- Nb4Ta2As3P3 (P1, #1), zirconium incorporated on the niobium sublattice (ZrNb) (site 3 of 4), 1 of 16 replaced: r2SCAN+SOC electronic density of states near the Fermi level (within about 0.4 eV) 0.292 states/eV per atom
- hafnium zirconium nitride (Hf5ZrN6) (Cm, #8): hybrid DFT (HSE06) electronic density of states near the Fermi level (within about 0.4 eV) 0.195 states/eV per atom
- triclinic copper tungstate(110), slab thickness = 3.4 Å: hybrid DFT (HSE06) (remark: not the ground state) net magnetic moment μ 0.17 μB/atom
- Na4Ba4Se3SF4 (I4mm, #107): DFT (r2SCAN) me* 0.37 m_e
- Pd2InGa (P4/mmm), (110) surface, 8.7 Å film: hybrid DFT (HSE06) E_vac − EF 4.53 eV
- InBi (P4/nmm), P substituting for Bi, 6.25% P: DFT (r2SCAN) (remark: doubtful: it relaxed to a cell whose proportions differ from the given one's by over 8%) electronic density of states near the Fermi level (within about 0.4 eV) 0.298 states/eV per atom
- TiW2 (I4/mmm), (001) surface, 9.5 Å film: MACE-MPA-0 (machine-learned potential) surface energy σ 4.36 J/m2
- vanadium molybdenum carbide (V2Mo2C3) (C2/m, #12), (001) facet, slab thickness = 15.2 Å: PET-MAD-S 1.6 (machine-learned potential) surface energy σ 2.50 J/m2
- Ta-Pt compound TaPt2 (I4/mmm, #139), (110) facet, slab thickness = 9.5 Å: AM05 E_vac − EF 4.66 eV
- gold copper tin antimonide (Au2Cu2SnSb) (I4mm, #107), neutral missing gold atom (VAu) (next to 1 Au, 4 Cu, 4 Sb and 1 Sn), 30-atom host supercell: DFT-LDA electronic density of states near the Fermi level (within about 0.4 eV) 0.343 states/eV per atom
- CuPbF6 (P-1), Au substituting for Cu, 1 in 4: r2SCAN+rVV10 largest on-site spin moment 0.800 μB
- Ag8As (I4/mmm), (100) surface, 17.3 Å film: hybrid DFT (HSE06) calculated E_gap 0.00 eV
- cadmium mercury zinc sulfide (Cd2HgZnS4) (P1, #1), neutral fluorine in an interstitial position (F_i), supercell size: 32 atoms, reference: pure elements: r2SCAN+rVV10 formation enthalpy -1.69 eV
- copper(II) tantalate (P-1, #2): DFT (PBEsol) (remark: not the ground state) largest on-site spin moment 0.620 μB
- Sn3Ge5 (Cm), Sb substituting for Sn (site 3 of 3), 1 in 12: DFT-LDA electronic density of states near the Fermi level (within about 0.4 eV) 0.164 states/eV per atom
- Co-Pd-Ni compound CoPdNi4 (P3m1, #156), (11-20) facet, slab thickness = 7.6 Å: HSEsol calculated E_gap 0.00 eV
- FePSe (P21/c, #14), neutral missing iron atom (VFe), supercell size: 48 atoms, reference: pure elements: SevenNet-l3i5 (machine-learned potential) formation enthalpy 2.14 eV
- wurtsalt ZnZrN2 (P3m1): DFT-LDA (remark: doubtful: it includes the strain energy of another functional's geometry) formation energy per atom -1.23 eV/atom
- Ti2VTa3Ge3 (Amm2): rSCAN (remark: doubtful: it includes the strain energy of another functional's geometry) formation energy per atom -0.46 eV/atom
- palladium boride (Pd3B) (Pnma, #62), gold incorporated on the palladium sublattice (AuPd) (14-fold site), 1 of 24 replaced: DFT (r2SCAN) electronic density of states near the Fermi level (within about 0.4 eV) 0.352 states/eV per atom
- tungsten molybdenum telluride (WMoTe4) (Cmm2, #35), sheet, 1 ML: hybrid DFT (HSE06) (remark: doubtful: it includes the strain energy of another functional's geometry) formation energy per atom -0.23 eV/atom
- MnFe3Co3 (Fmm2): PBEsol+DMFT long-time d-shell moment in the paramagnet (maximum over sites) 1.992 μB, largest unscreened (instantaneous) d-shell local moment 2.644 μB
- LuSc3C2F4 (Cm): PET-MAD-S 1.6+D3(BJ) (machine-learned potential) (remark: doubtful: it relaxed to a cell whose proportions differ from the given one's by over 8%) volume per atom 12.5 A^3/atom
- Ni2Co2GeSi3(110) (Fmm2, #42), slab thickness = 11.0 Å: DFT (PBEsol) E_vac − EF 4.92 eV